## otherwise clean GaAs(110), strained by +1.5% in its plane, reaction H* + H* → H2(g) (recombinative desorption) at two bonded surface atoms (Ga-H and As-H), 1.39 nm² cell
r2SCAN+rVV10 results
H-H distance at the transition state (a bond that the reaction forms): 1.15 Å
Ga-H distance at the transition state (a bond that the reaction breaks): 1.67 Å
As-H distance at the transition state (a bond that the reaction breaks): 1.82 Å
lower bound on the transition state's imaginary frequency: 1089 cm-1

## otherwise bare AlN(10-10), reaction H2O(g) + H* → OH* + H2(g) (exchange with a surface group; the molecule's H atom bonds to the surface group's H atom, and the rest of the molecule stays on the surface) at a surface Al atom, 1.23 nm² surface cell
r2SCAN+rVV10 results
H-H distance at the transition state (a bond that the reaction forms): 0.77 Å
O-H distance at the transition state (a bond that the reaction breaks): 2.05 Å
Al-H distance at the transition state (a bond that the reaction breaks): 2.07 Å
lower bound on the transition state's imaginary frequency: 163 cm-1